Calculated properties

crystal, symmetry, case, expt., theory, remark, result
Ga2AlSb3, I-4m2, +1.2% uniaxial strain along [100], -, DFT (PBEsol), -, mean atomic volume 29.0 Å^3/atom
Ga2AlIn2N5, R3m, -, -, DFT (PBEsol), -, aggregate shear-wave velocity VS 3.521 km/s; ΘD (elastic) 500.7 K
MgAgAs-type TiPtGe, -, -1.6% biaxial strain in the (001) plane, -, PBEsol on HSE06 bands+SOC, -, "hole mobility at room temperature averaged over x, y and z 94.52 cm2/V·s; in-plane averaged hole mobility μh (strained plane, T = 300 K) 100.6 cm2/V·s; hole mobility perpendicular to the strained plane at room temperature 82.29 cm2/V·s"
cubic caesium cadmium chloride, -, -, -, DFT (PBEsol), -, min. optical phonon freq. at Γ (imag. as negative) 45.89 1/cm
CsScSe2, R-3m, -, -, r2SCAN meta-GGA, -, orientationally averaged effective hole mass (harmonic average) 0.429 m_0
TaNbAs4, Cm, -3% uniaxial strain along [001], -, GAM, without LO-TO splitting, maximum zone-center phonon frequency (no LO-TO splitting) 289 1/cm
Ag4Al, C2/m, -, -, DFT (PBEsol), -, mean atomic volume 16.3 Å^3/atom
SrTiF5, C2/c, at 4.5 GPa, -, r2SCAN meta-GGA, -, mean atomic volume 13.0 Å^3/atom
VMnGa, I4mm, -0.75% uniaxial strain along [001], -, LAK, -, average DOS within approximately ±0.2 eV of the Fermi level 0.915 states/eV per atom; mean magnitude of the group velocity on the Fermi surface 2.563 10⁵ m/s; total energy per atom referenced to zero strain 0.503 meV per atom; longitudinal stress in uniaxial tension (+) or compression (−) -1.334 GPa
Y2Ir2In, Immm, -1.5% biaxial strain in the (100) plane, -, DFT (PBEsol), -, min. optical phonon freq. at Γ (imag. as negative) 78.09 1/cm
Cd2Sc3InO8, R-3m, -, -, DFT (PBEsol), -, mean atomic volume 13.1 Å^3/atom
Ca4Zn2SbAsBi2, Cm, -, -, optB88-vdW, doubtful: it includes the strain energy of another functional's geometry, heat of formation -0.83 eV atom⁻¹
NaLaRuH6, F-43m, +2.25% shear strain between [001] and [110], -, HSE06 hybrid DFT, -, calculated smallest direct gap 3.873 eV
CrSnO2, P63/mmc, +1.5% biaxial strain in the (11-20) plane, -, DFT (PBEsol), -, largest local spin magnetic moment μ_spin 2.554 Bohr magnetons; total energy per atom referenced to zero strain 4.815 meV per atom; ⟨σ∥⟩ (tension positive) 4.021 GPa
hexagonal cadmium sulphide, -, -2% uniaxial strain along [0001], "unstrained CdS (wurtzite, P63mc): band gap = 2.42 eV (at Γ)", LC-ωPBE, -, calculated Eg 7.09 eV
BaV2O6, Pbam, on the lattice of BaNb2O6, -, HISS, without LO-TO splitting, maximum zone-center phonon frequency (no LO-TO splitting) 1017 1/cm